Calculated properties

Task: estimate the rev-vdW-DF2 result for the band of the C-C stretch of CH3 bonded to C (mixed with the rock of CH3 bonded to C; the higher in wavenumber of 2 such; 2 modes per cell) at the reacting site after the step O-H* + SiMe3(NEt2) → O-SiMe2(NEt2)* + CH4 on amorphous SiO2 with 4.1 OH per nm² (1.5 nm² cell) (remark: not checked against measurements; one small patch, and a learned potential made the glass; the product may have lower forms).
Answer: infrared intensity per cell for polarization perpendicular to the surface 3.9 km/mol

Task: estimate the r2SCAN+rVV10 result for the band of the O-H stretch of OH bonded to Hf (one mode per cell) at the reacting site before the step O-H* + GaEt3 → O-GaEt2* + C2H6 on hydroxylated monoclinic HfO₂(-111) slab carrying 2.3 bridging and 2.3 terminal OH groups per square nanometer (1.3 nm² cell) (remark: not checked against measurements).
Answer: infrared intensity per cell for polarization perpendicular to the surface 13 km/mol

Q: What does rev-vdW-DF2 give for the band of the Zr-O stretch of O bonded to Mo and Zr (one mode per cell) at the reacting site after the step O-H* + MoO2Cl2 → O-MoO2Cl* + HCl on hydroxylated monoclinic ZrO2(001), with 7.5 bridging OH per nm² (1.1 nm² cell) (remark: not checked against measurements; the product may have lower forms; less sure, as it couples to atoms that were held)?
A: The infrared intensity per cell for polarization perpendicular to the surface is 2.3 km/mol.

Task: estimate the PBEsol result for the band of the Si-H stretch of SiH bonded to three Si (2 modes per cell) at the reacting site after the step SiHCl3(g) → SiHCl2* + Cl* (at two bonded surface atoms (bare Ge and bare Ge)) on otherwise H-covered Si(110) (1.3 nm² cell) (remark: not checked against measurements; the product may have lower forms).
Answer: infrared intensity per cell for polarization perpendicular to the surface 5.4 km/mol